r2SCAN gives a neutral Al-on-In antisite (Al<sub>In</sub>) (site 2 of 2) in triclinic InAl<sub>2</sub>As<sub>3</sub> (P1, triclinic) (24-atom simulation cell) a mean outward shift of the defect site's first shell of neighbours of -0.125 Å and a largest shift of a host atom of 0.141 Å.

HSE06 gives a neutral Se vacancy (V<sub>Se</sub>) (next to 1 Hg and 3 Zn) in orthorhombic HgZnSe<sub>2</sub> (Pmn2<sub>1</sub>, orthorhombic) (32-atom simulation cell) a mean outward shift of the defect site's first shell of neighbours of -0.123 Å and a largest shift of a host atom of 1.919 Å.

r2SCAN predicts that a neutral Sn-on-Si antisite (Sn<sub>Si</sub>) (site 5 of 7) in trigonal SnGe<sub>4</sub>Si<sub>7</sub> (P3m1, trigonal) (36-atom simulation cell) has a mean outward shift of the defect site's first shell of neighbours of 0.174 Å and a largest shift of a host atom of 0.221 Å.

r2SCAN predicts that a neutral Ga-on-Sb antisite (Ga<sub>Sb</sub>) (site 3 of 3) in orthorhombic Ga<sub>5</sub>AlP<sub>3</sub>Sb<sub>3</sub> (Pmm2, orthorhombic) (24-atom simulation cell) has a mean outward shift of the defect site's first shell of neighbours of -0.124 Å and a largest shift of a host atom of 0.134 Å.

r2SCAN gives a neutral Sr vacancy (V<sub>Sr</sub>) in rhombohedral SrNiH<sub>6</sub> (R-3m, rhombohedral) (32-atom simulation cell) a mean outward shift of the defect site's first shell of neighbours of 0.033 Å and a largest shift of a host atom of 0.243 Å.

r2SCAN gives a neutral Ti vacancy (V<sub>Ti</sub>) in cubic NaAu<sub>3</sub>TiTe<sub>4</sub> (P-43m, cubic) (36-atom simulation cell) a mean outward shift of the defect site's first shell of neighbours of -0.059 Å and a largest shift of a host atom of 0.081 Å.

r2SCAN predicts that a neutral Li vacancy (V<sub>Li</sub>) (next to 4 Li and 4 Tl) in cubic Li<sub>3</sub>Tl (Fm-3m, cubic) (32-atom simulation cell) has a mean outward shift of the defect site's first shell of neighbours of -0.168 Å and a largest shift of a host atom of 0.350 Å.

r2SCAN gives a neutral Pd-on-Rh antisite (Pd<sub>Rh</sub>) (next to 4 Pd, 6 Rh and 2 Ru) in tetragonal RuRh<sub>5</sub>Pd<sub>2</sub> (I4/mmm, tetragonal) (32-atom simulation cell) a mean outward shift of the defect site's first shell of neighbours of 0.019 Å and a largest shift of a host atom of 0.027 Å.